First-principles data

Within r2SCAN, a pair made of an oxygen-for-arsenic substitution and a boron-for-gallium substitution (OAs–BGa) in zinc-blende GaAs (space group #216) (charge +1, Cs symmetry, local vibrational mode: the highest of 4, mainly a stretch of O-B) (remark: the structure may be metastable in r2SCAN) is found to have a harmonic wavenumber shift Δν on substituting ¹⁸O for ¹⁶O at the defect's oxygen site of -28.4 1/cm and an isotopic shift Δν in the harmonic approximation (¹⁰B relative to ¹¹B at the B atom of the defect) of 38.5 1/cm.